## BaPd2P2 (P4/mmm), r2SCAN structure
LAK results
G/A (ballistic) across (001): 0.241 ×10¹⁵ S/m²
G/A (ballistic) across (100): 0.329 ×10¹⁵ S/m²
G/A (ballistic) across (110): 0.400 ×10¹⁵ S/m²
G/A (ballistic) across (101): 0.329 ×10¹⁵ S/m²
G/A (ballistic) across (111): 0.375 ×10¹⁵ S/m²

## the reaction CH3NC(CH3)O* + O* → CH3C(O)NCH2* + OH* on Ru(0001)
harmonic transition-state theory on optB88-vdW//rev-vdW-DF2 results
remark: the same calculation in rev-vdW-DF2 missed its lab check on barriers
lg(kf/s⁻¹) at 200 °C, site-normalised, unit coverages: -2.1
lg(kf/s⁻¹) at 300 °C, site-normalised, unit coverages: 0.5
lg(kf/s⁻¹) at 400 °C, site-normalised, unit coverages: 2.3
log10(k_rev/s⁻¹) at 300 °C, per site at unit coverages: 4.1

## gas-phase dissociative electron attachment e⁻ + Si(OMe)2 → Si(OMe)⁻ + OCH3
PBE0-D3(BJ)//ωB97X-D3(BJ) results
remark: not checked against measurements
Eth (thermochemical, 0 K): 3.97 eV

## B4 zinc oxide, C on the O site, charge -1, Cs symmetry, local vibrational mode: the 3rd highest of 3
RPBE at r2SCAN's lattice results
remark: its lab check passed, but had no case like this; may lie within the host's longitudinal optical band
harmonic vibrational frequency: 593 cm-1

## hexagonal lanthanum oxide, lanthanum–oxygen divacancy, charge -2, spin 1/2, on the O site with 4 La at a mean 2.39 Å, about Cs symmetry, nucleus: La with 7 O at 2.37 to 2.73 Å, 6.17 Å from the atom with the most spin
DD-PBE0 on HSE06 geometries results
spin density integrated over the atom's Voronoi cell: 0.017 electrons

## amorphous In-Ga-Zn oxide (In:Ga:Zn = 1:1:4), O atom (neighbours Zn at 1.91 Å (which has 4 O), Zn at 1.99 Å (4 O), Zn at 2.06 Å (4 O), In at 2.17 Å (6 O)), defect-free, quenched sample 2, 1 eV broadening, energy scale calibrated to ZnO's measured peak
LAK with a full core hole on r2SCAN geometries results
remark: not checked against measurements; a learned potential made the glass
O K-edge absorption intensity at the top of peak 1 of 2 (as a cross section): 1.31 Mb
X-ray absorption cross-section σ at the 2nd of 2 O K-edge peaks: 0.52 Mb

## GaAs(110) with one OH adsorbed at each top-layer Ga site and one H at each top-layer As site, Hf atom (in C6H18HfN3; bonded to 3 N, and to O of the surface) of the adsorbed product of the step O-H* + Hf(NMe2)4 → O-Hf(NMe2)3* + HNMe2, coverage 0.74 per nm²
r2SCAN on r2SCAN+rVV10 geometries results
remark: the surface is metastable, as it has a lower form; the product may have lower forms
ground-state q_Bader(Hf): 2.36 e
Hf Bader charge (core-hole state, incl. hole charge): 2.40 e
Bader electrons gained by the adsorbate upon core-hole creation (overestimates the charge transfer): 0.26

## S_Al in γ-TiAl(110) (Al termination, depth 2.7 Å), indices of the four-atom cell
RPBE on rescaled rev-vdW-DF2 geometries results
remark: the same calculation in rev-vdW-DF2 missed its lab check on pure metals
formation energy of substitutional S on the Al site relative to H2S(g) − H2(g) and Al(s): 1.00 eV
solute segregation energy (zero at the corresponding site 5.5 Å deep, negative where this site is more stable): 0.10 eV

## Al/Ir-terminated IrAl(110) with adsorbed CH3CHCHC
RPBE//rev-vdW-DF2 results
remark: the same calculation in rev-vdW-DF2 missed its lab check
formation energy with CH4(g) and H2(g) as reference states: 5.32 eV

## third transition state in the aqueous cleavage of the Si-As bond of SiH2(OH)-AsH2 (a cluster model of arsenic-doped silicon) by F⁻, 3 further explicit waters, etchant at 1 mol/L, associative path; at this point: H transfer
ωB97M-V/SMD//B3LYP-D4 results
IAO-derived charge of the silicon center: 1.43 e
IAO charge on the leaving As: -0.48 e

## single H2O inserted into amorphous In-Ga-Zn oxide (1:3:2 cation ratio) as an intact molecule or an OH pair, at a site beside a void where it rests at charge 0 as two hydroxyls, with O bonded to Ga at 1.89 Å, Zn at 2.00 Å, Zn at 2.28 Å, and O bonded to Ga at 1.94 Å, Zn at 1.99 Å
HISS results
remark: a learned potential made the glass; not checked against measurements, and a related check on crystals missed; one site in one model
E(2 OH) − E(intact molecule): -0.97 eV

## Y-Ta co-doped Pbcn Hf0.5Zr0.5O2 (6.25 cat.% Y, 6.25 cat.% Ta), stress-free, one quasi-random Hf14Zr14Y2Ta2O64 cell
r2SCAN+rVV10 results
cell volume per cation: 36.80 Å3

## Si-terminated R-3m CaSi2(10-11) with a flat, clean surface, cut with its top layer 1.02 Å above the next (Si) layer, primitive surface cell
DFT-r2SCAN results
surface interlayer relaxation Δd12/d0 (negative for contraction): 27.5 %

## Si(100)-(2×1) with the dangling bond of every dimer atom saturated by one H, surface Si atom (bonded to H and 2 Si, and to Br of the adsorbate; level with the adsorbate-free surface's top heavy atom; one of 2 alike) beside reacted Br2 (split into 2 × Br (on Si)), coverage 0.85 per nm²
r2SCAN ΔSCF on r2SCAN+rVV10 geometries results
remark: its lab check passed, but had no case like this; other products may be lower
Si 2p3/2 BE (vs. E_vac of the adsorbate-free surface, one-point calibration to experiment): 104.82 eV
silicon 2p3/2 core-electron binding energy shift (ΔCEBE) from the same level in the substrate: 0.97 eV
initial-state contribution to the Si 2p3/2 core-level shift relative to the substrate peak: 0.54 eV
screening component of the substrate-referenced silicon 2p3/2 binding-energy shift: 0.43 eV

## the reaction Ru(chd)(CO)3(g) + 3 [AlH(CH3)2]2(g) → RuAl6(s) + chd(g) + 3 CO(g) + 6 CH3(g) + 6 CH4(g), chd: 1,3-cyclohexadiene
r2SCAN+rVV10//rev-vdW-DF2 results
remark: this method missed its lab check, putting depositions too far uphill
reaction energy (electronic): 8.21 eV
Gibbs free energy of reaction at 200 °C and 1 bar partial pressure of each gas: 0.53 eV
Gibbs free energy of reaction at 300 °C and 1 bar partial pressure of each gas: -0.97 eV
Gibbs free energy of reaction at 400 °C and 1 bar partial pressure of each gas: -2.45 eV

## TS for the gas-phase reaction of CH3CH2OH with cyclo[CH2SiH2CH2SiH2] to give CH3CH2OSiH2CH2SiH2CH3, singlet path; second reactant: a molecular model of a carbosilane ring of two Si; surface modeled: a low-k organosilicate
ωB97X-D3(BJ) results
breaking H–O bond length: 1.06 Å
Mayer bond order for the H-O bond being cleaved: 0.66
breaking Si–C bond length: 2.27 Å
Mayer bond order for the Si-C bond being cleaved: 0.62
H-C distance (forming bond): 1.65 Å
forming-bond H-C Mayer BO: 0.27

## cubic tantalum (Im-3m), free-standing 0.7 nm thick (110) film, 3 atomic layers, with 6.5 O atoms/nm² adsorbed in an ordered layer on the top face, 300 K, current along [1-1-1], by projection on atomic spheres
DFT-r2SCAN results
proportion of the total ballistic conductance G_bal in the oxygen adlayer: 2.4 %
layer-resolved ballistic conductance fraction (layer 1 from the top): 33.5 %
layer-resolved ballistic conductance fraction (layer 2 from the top): 25.2 %
layer-resolved ballistic conductance fraction (layer 3 from the top): 39.0 %

## interstitial F in amorphous In-Zn oxide (In:Zn = 1:1), at a site where it rests at charge -1 as a fluoride ion, with F bonded to In at 2.02 Å, Zn at 2.05 Å, Fermi level at the conduction band minimum, against ½F2
DD-PBE0 results
remark: a learned potential made the glass; not checked against measurements; one site in one model
E_f (q = -1): -2.59 eV

## cubic Ru4BaSb12 (Im-3), r2SCAN structure
DFT-PBEsol results
vF (Fermi-surface average): 3.03 ×10⁵ m/s

## amorphous In-Ga-Zn oxide (In:Ga:Zn = 3:1:1), Ga atom (with a share of the trapped electrons; neighbours O at 1.85, 1.86 and 1.90 Å; nearest metal Ga at 2.34 Å; 5.69 Å from the defect) at interstitial H (charge -1; as a hydroxyl; nearest metals Ga at 2.5 Å, In at 2.7 Å, In at 3.0 Å, In at 3.0 Å and In at 3.3 Å)
LAK ΔSCF on r2SCAN geometries results
remark: not checked against measurements; a learned potential made the glass; it may ionize in a larger cell; metals trap two of the electrons, and in HSE06 such forms are almost never as stable as charge +1; includes a lasting rearrangement of the glass; without the cell's charged background, about 0.2 eV higher per unit of positive charge
XPS chemical shift ΔEb of the Ga 2p level relative to its mean in the defect-free film: -0.80 eV

## random fcc Cu0.833Ni0.167 solid solution
DFT-r2SCAN results
mean Bader charge on copper atoms: 0.01 e
mean Bader charge on nickel atoms: -0.06 e

## cubic zirconium nitride (Fm-3m), dissolved Mo, rich limits set by the pure elements or spontaneous vacancies, ignoring other compounds
optB86b-vdW on r2SCAN geometries results
remark: not checked against measurements
equilibrium interstitial diffusion activation energy Q in the Zr-rich limit, measured from its lowest-energy site: 8.34 eV
equilibrium interstitial diffusion activation energy Q in the N-rich limit, measured from its lowest-energy site: 11.16 eV

## rutile TiO2 with 1 Mg for Ti and 2 F for O in 16 formula units, lowest arrangement found, stress-free, space group C2/m
HSE06 on r2SCAN+rVV10 geometries results
remark: not checked against measurements
calculated VBM–CBM gap: 3.54 eV

## zinc-blende Ge0.5Si0.5, vanadium on the Si site, ordered model, charge -1, 2 unpaired electrons, no free-carrier scattering, 1e20 defects/cm³
r2SCAN + T-matrix and Boltzmann transport results
remark: this method missed its lab check on dopants that give free carriers; leaves out scattering by the defect's spin or reorientation; the real, disordered material conducts heat much less well
mean phonon scattering rate at 0.5 THz due solely to defect-induced IFC changes: 0.025 ns⁻¹
mean phonon scattering rate at 1 THz due solely to defect-induced IFC changes: 0.44 ns⁻¹
mean phonon scattering rate at 1.5 THz due solely to defect-induced IFC changes: 2.9 ns⁻¹
mean phonon scattering rate at 2 THz due solely to defect-induced IFC changes: 16 ns⁻¹
mean phonon scattering rate at 3 THz due solely to defect-induced IFC changes: 130 ns⁻¹
mean phonon scattering rate at 4 THz due solely to defect-induced IFC changes: 66 ns⁻¹

## isolated Ru adatom at the B-type step (triangular microfacet) on Pt(111)
r2SCAN+rVV10 results
remark: the slab's magnetism may be an artefact
E_step − E_terrace (adatom at the lower step edge): -1.024 eV

## gas-phase dissociative electron attachment e⁻ + CF3OCF=CF2 → CF3O + C2F3⁻, parent molecule: perfluoro(methyl vinyl ether)
ωB97M-V//ωB97X-D3(BJ) results
remark: not checked against measurements
Eth (thermochemical, 0 K): 2.39 eV

## amorphous InGaZnO4 of low density (5.24 g/cm³), O atom (bonded to 1 In and 3 Zn; 3.75 Å from the defect) at an O vacancy (charge 0; the missing O was bonded to 1 In, 1 Ga and 1 Zn; nearest metals Ga at 1.5 Å, In at 1.9 Å, Zn at 3.0 Å, Zn at 3.4 Å and Zn at 3.7 Å)
HSE06 on r2SCAN geometries results
remark: such values missed their lab check; a learned potential made the glass
NQCC C_Q for ¹⁷O: 2.16 MHz

## La-doped zinc-blende Ga0.75Sc0.25N (8.33% of cations replaced), stress-free, one quasi-random Ga32Sc12La4N48 cell
DFT (LDA) results
remark: not checked against measurements
energy difference from the wurtzite phase, E − E_wurtzite: 57.2 meV per formula unit

## perovskite-phase CaTiO3, (110) film at 0% biaxial strain, space group P-1, pseudocubic axes a ≤ b
DFT (LDA) results
remark: the same calculation in PBEsol on the r2SCAN+rVV10 structure missed its lab check
a-axis high-frequency permittivity ε∞: 6.30
high-frequency dielectric constant along b: 6.30
optical permittivity ε∞ along c: 6.30

## bare amorphous HfO2 surface, reaction MoCl5 → MoCl4* + Cl* at a full inhibitor layer of aniline (bound by aniline → C6H6N* + H*; 1.7 per nm²), less one molecule per cell,, 1.19 nm² cell
HSE06-D3(BJ)//r2SCAN+rVV10 results
remark: not checked against measurements; one patch of a glass that a learned potential made; the reference layer relaxed to a lower form
apparent activation energy relative to the separated reactants: -3.15 eV
energy barrier with respect to the adsorbed state: 0.57 eV
final-state energy with products adsorbed, relative to reactants at infinite separation: -3.57 eV

## CaNi4Sn2 (I4/mcm), r2SCAN structure
r2SCAN + spin-orbit coupling results
a-axis ρ₀λ figure of merit in the constant-mean-free-path approximation: 21.9 ×10⁻¹⁶ Ω m²
ρ₀λ product along c (constant mean free path approximation): 11.1 ×10⁻¹⁶ Ω m²
ρλ product (constant mean free path, from the direction-averaged conductivity): 16.5 ×10⁻¹⁶ Ω m²

## the gas-phase dissociation TeO2F → TeOF + O
CCSD(T)//ωB97X-D3(BJ) results
remark: not checked against measurements
energy required to break the bond at T = 0 K: 2.51 eV